Task: estimate the Boltzmann equation in r²SCAN result for tetragonal BeGeN₂ (space group P4̄m2) (temperature: 300).
Answer: mean lattice thermal conductivity at 300 K by the Boltzmann equation in r2SCAN 116.12 W/(m K), lattice thermal conductivity in r2SCAN at 300 K in the worst direction 67.2 W/(m K), ratio of the best direction's lattice thermal conductivity to the worst's at 300 K by the Boltzmann equation in r2SCAN 2.09, mean width of the phonons, as a share of their frequency, at 300 K by the Boltzmann equation in r2SCAN 0.22 % and share of the lattice thermal conductivity that is tunnelling between modes at 300 K by the Boltzmann equation in r2SCAN 0.06 %

Q: What does Boltzmann equation in r²SCAN give for rhombohedral W₆VO₁₂ (space group R3) (temperature: 300, grain: 50) (remark: without scattering by spins)?
A: The mean lattice thermal conductivity at 300 K by the Boltzmann equation in r2SCAN is 14.19 W/(m K), the lattice thermal conductivity in its worst direction at 300 K by the Boltzmann equation in r2SCAN is 11.13 W/(m K), the ratio of the best direction's lattice thermal conductivity to the worst's at 300 K by the Boltzmann equation in r2SCAN is 1.82 and the mean lattice thermal conductivity in grains of 50 nm at 300 K by the Boltzmann equation in r2SCAN is 3.59 W/(m K).

Q: What does Boltzmann equation in r²SCAN give for monoclinic Sn₄ZnNa₂Ge (space group Cc) (temperature: 300)?
A: The mean lattice thermal conductivity at 300 K by the Boltzmann equation in r2SCAN is 0.99 W/(m K), the lattice thermal conductivity in its worst direction at 300 K by the Boltzmann equation in r2SCAN is 0.93 W/(m K), the ratio of the best direction's lattice thermal conductivity to the worst's at 300 K by the Boltzmann equation in r2SCAN is 1.13, the mean width of the phonons, as a share of their frequency, at 300 K by the Boltzmann equation in r2SCAN is 3.20 % and the share of the lattice thermal conductivity that is tunnelling between modes at 300 K by the Boltzmann equation in r2SCAN is 16.00 %.

Q: What does Boltzmann equation in r²SCAN give for tetragonal ordered AgIn₀.₅Al₀.₅Te₂ (space group I4̄) (temperature: 300)?
A: The mean lattice thermal conductivity at 300 K by the Boltzmann equation in r2SCAN is 1.60 W/(m K), the lattice thermal conductivity in its worst direction at 300 K by the Boltzmann equation in r2SCAN is 1.56 W/(m K), the ratio of the best direction's lattice thermal conductivity to the worst's at 300 K by the Boltzmann equation in r2SCAN is 1.04, the mean width of the phonons, as a share of their frequency, at 300 K by the Boltzmann equation in r2SCAN is 3.39 % and the share of the lattice thermal conductivity that is tunnelling between modes at 300 K by the Boltzmann equation in r2SCAN is 4.55 %.

Q: What does Boltzmann equation in r²SCAN+rVV10 give for CdTe (cadmium telluride) (temperature: 300, grain: 50)?
A: The mean lattice thermal conductivity at 300 K by the Boltzmann equation in r2SCAN is 5.50 W/(m K), the lattice thermal conductivity in its worst direction at 300 K by the Boltzmann equation in r2SCAN is 5.50 W/(m K), the ratio of the best direction's lattice thermal conductivity to the worst's at 300 K by the Boltzmann equation in r2SCAN is 1.00, the mean width of the phonons, as a share of their frequency, at 300 K by the Boltzmann equation in r2SCAN is 2.71 %, the share of the lattice thermal conductivity that is tunnelling between modes at 300 K by the Boltzmann equation in r2SCAN is 1.64 % and the mean lattice thermal conductivity in r2SCAN with dispersion forces at 300 K in grains of 50 nm is 1.9 W/(m K).
As measured, it has a thermal conductivity of 0.06 W/(cm K) (zincblende).

Q: What does Boltzmann equation in r²SCAN+rVV10 give for tetragonal AlGaAuAgTe₄ (space group I4̄) (temperature: 300)?
A: The mean lattice thermal conductivity at 300 K by the Boltzmann equation in r2SCAN is 0.46 W/(m K), the lattice thermal conductivity in its worst direction at 300 K by the Boltzmann equation in r2SCAN is 0.40 W/(m K), the ratio of the best direction's lattice thermal conductivity to the worst's at 300 K by the Boltzmann equation in r2SCAN is 1.23, the mean width of the phonons, as a share of their frequency, at 300 K by the Boltzmann equation in r2SCAN is 7.48 % and the share of the lattice thermal conductivity that is tunnelling between modes at 300 K by the Boltzmann equation in r2SCAN is 23.72 %.

Q: What does Boltzmann equation in r²SCAN+rVV10 give for monoclinic NbTeI₃ (space group P2/c) (temperature: 300)?
A: The mean lattice thermal conductivity at 300 K by the Boltzmann equation in r2SCAN is 0.75 W/(m K), the lattice thermal conductivity in its worst direction at 300 K by the Boltzmann equation in r2SCAN is 0.39 W/(m K), the ratio of the best direction's lattice thermal conductivity to the worst's at 300 K by the Boltzmann equation in r2SCAN is 3.09, the mean width of the phonons, as a share of their frequency, at 300 K by the Boltzmann equation in r2SCAN is 2.60 % and the share of the lattice thermal conductivity that is tunnelling between modes at 300 K by the Boltzmann equation in r2SCAN is 9.00 %.

Task: estimate the Boltzmann equation in r²SCAN result for tetragonal ordered PtSe₀.₂S₀.₈ (space group P4₂/m) (temperature: 300).
Answer: mean lattice thermal conductivity at 300 K by the Boltzmann equation in r2SCAN 47.19 W/(m K), lattice thermal conductivity in its worst direction at 300 K by the Boltzmann equation in r2SCAN 44.74 W/(m K), ratio of the best direction's lattice thermal conductivity to the worst's at 300 K by the Boltzmann equation in r2SCAN 1.08, mean width of the phonons, as a share of their frequency, at 300 K by the Boltzmann equation in r2SCAN 0.25 % and share of the lattice thermal conductivity that is tunnelling between modes at 300 K by the Boltzmann equation in r2SCAN 0.63 %

Task: estimate the Boltzmann equation in r²SCAN+rVV10 result for Ga2Se3 (space group C2/m) (temperature: 300) (remark: relaxed again to a c axis 13% shorter than its try's).
Answer: mean lattice thermal conductivity at 300 K by the Boltzmann equation in r2SCAN 2.58 W/(m K), lattice thermal conductivity in its worst direction at 300 K by the Boltzmann equation in r2SCAN 0.72 W/(m K), ratio of the best direction's lattice thermal conductivity to the worst's at 300 K by the Boltzmann equation in r2SCAN 5.20, mean width of the phonons, as a share of their frequency, at 300 K by the Boltzmann equation in r2SCAN 1.37 % and share of the lattice thermal conductivity that is tunnelling between modes at 300 K by the Boltzmann equation in r2SCAN 2.80 %
When Ga2Se3 (sphalerite, F-43m) is measured, the thermal conductivity is 0.51 W/(m K) (300 K, lattice part).

Q: What does Boltzmann equation in r²SCAN give for Cs2Rb2Ag2In5GaTe12 (space group C2/c) (temperature: 300)?
A: The mean lattice thermal conductivity at 300 K by the Boltzmann equation in r2SCAN is 0.21 W/(m K), the lattice thermal conductivity in its worst direction at 300 K by the Boltzmann equation in r2SCAN is 0.18 W/(m K), the ratio of the best direction's lattice thermal conductivity to the worst's at 300 K by the Boltzmann equation in r2SCAN is 1.30, the mean width of the phonons, as a share of their frequency, in r2SCAN at 300 K is 6.5 % and the share of the lattice thermal conductivity that is tunnelling between modes in r2SCAN at 300 K is 60 %.

Q: What does Boltzmann equation in r²SCAN give for Ca4ZnAl2Si3Te2 (space group P63/mmc) (temperature: 300) (remark: without scattering by electrons; metallic, and in good metals electrons carry most of the heat; the lattice part leaves out scattering by electrons, so may be too high)?
A: The mean lattice thermal conductivity at 300 K by the Boltzmann equation in r2SCAN is 4.64 W/(m K), the lattice thermal conductivity in r2SCAN at 300 K in the worst direction is 2.61 W/(m K) and the ratio of the lattice thermal conductivity in r2SCAN at 300 K in the best direction to that in the worst is 2.2.

Q: What does Boltzmann equation in r²SCAN give for cubic ordered Ga₀.₇₅Al₀.₂₅N (space group P4̄3m) (temperature: 300)?
A: The mean lattice thermal conductivity at 300 K by the Boltzmann equation in r2SCAN is 126.66 W/(m K), the lattice thermal conductivity in r2SCAN at 300 K in the worst direction is 127 W/(m K), the ratio of the best direction's lattice thermal conductivity to the worst's at 300 K by the Boltzmann equation in r2SCAN is 1.00, the mean width of the phonons, as a share of their frequency, at 300 K by the Boltzmann equation in r2SCAN is 0.35 % and the share of the lattice thermal conductivity that is tunnelling between modes at 300 K by the Boltzmann equation in r2SCAN is 0.58 %.

Task: estimate the Boltzmann equation in r²SCAN+D4 result for rhombohedral Y₂GeI₂ (space group R3̄m) (temperature: 300).
Answer: mean lattice thermal conductivity at 300 K by the Boltzmann equation in r2SCAN 4.83 W/(m K), lattice thermal conductivity in its worst direction at 300 K by the Boltzmann equation in r2SCAN 0.69 W/(m K), ratio of the best direction's lattice thermal conductivity to the worst's at 300 K by the Boltzmann equation in r2SCAN 9.99, mean width of the phonons, as a share of their frequency, at 300 K by the Boltzmann equation in r2SCAN 1.08 % and share of the lattice thermal conductivity that is tunnelling between modes at 300 K by the Boltzmann equation in r2SCAN 1.40 %

Task: estimate the Boltzmann equation in r²SCAN result for Al2GeO5 (space group C2/c) (temperature: 300).
Answer: mean lattice thermal conductivity at 300 K by the Boltzmann equation in r2SCAN 15.53 W/(m K), lattice thermal conductivity in r2SCAN at 300 K in the worst direction 14.6 W/(m K), ratio of the best direction's lattice thermal conductivity to the worst's at 300 K by the Boltzmann equation in r2SCAN 1.16, mean width of the phonons, as a share of their frequency, at 300 K by the Boltzmann equation in r2SCAN 1.10 % and share of the lattice thermal conductivity that is tunnelling between modes at 300 K by the Boltzmann equation in r2SCAN 3.77 %

Task: estimate the Boltzmann equation in r²SCAN result for rhombohedral AlZnAsS (space group R3m) (temperature: 300, grain: 20).
Answer: mean lattice thermal conductivity at 300 K by the Boltzmann equation in r2SCAN 17.29 W/(m K), lattice thermal conductivity in its worst direction at 300 K by the Boltzmann equation in r2SCAN 17.27 W/(m K), ratio of the best direction's lattice thermal conductivity to the worst's at 300 K by the Boltzmann equation in r2SCAN 1.00, mean width of the phonons, as a share of their frequency, at 300 K by the Boltzmann equation in r2SCAN 1.00 %, share of the lattice thermal conductivity that is tunnelling between modes at 300 K by the Boltzmann equation in r2SCAN 0.51 % and mean lattice thermal conductivity in r2SCAN at 300 K in grains of 20 nm 3.8 W/(m K)

Q: What does Boltzmann equation in r²SCAN+rVV10 give for Te8S (space group C2) (temperature: 300)?
A: The mean lattice thermal conductivity at 300 K by the Boltzmann equation in r2SCAN is 1.11 W/(m K), the lattice thermal conductivity in its worst direction at 300 K by the Boltzmann equation in r2SCAN is 0.83 W/(m K), the ratio of the best direction's lattice thermal conductivity to the worst's at 300 K by the Boltzmann equation in r2SCAN is 1.80, the mean width of the phonons, as a share of their frequency, at 300 K by the Boltzmann equation in r2SCAN is 2.37 % and the share of the lattice thermal conductivity that is tunnelling between modes at 300 K by the Boltzmann equation in r2SCAN is 8.63 %.